Task: estimate the HSE06+D3(BJ) result for interstitial oxygen near the interface between amorphous HfO2 and monolayer MoS2 (0.4 Å into the monolayer MoS2 from interface 1, bonded to 3 Hf at charge +1, bonded to 3 Hf at charge -2) (remark: one site in one model; includes a wider rearrangement of the stack; the defect moves or rebonds away from this site; not converged with the cell's size; its depth differs with its charge; this method missed its lab check).
Answer: transition level above valence band of monolayer MoS2 (0/-2) 1.82 eV, transition level below conduction band of monolayer MoS2 (0/-2) 0.30 eV, transition level above valence band of amorphous HfO2 (0/-2) 2.65 eV and transition level below conduction band of amorphous HfO2 (0/-2) 2.90 eV